DFT results

[PBEsol] interstitial C at the asymmetric 52.2° grain boundary (3 -4 0)/(2 -11 10) (Σ75) in CsCl-type RuAl, site ranked 89 of 125 from the most stable by a learned potential, 0.75 solute atoms per nm² (remark: not checked against measurements): segregation energy from its most stable site in bulk RuAl (negative if bound) = 0.57 eV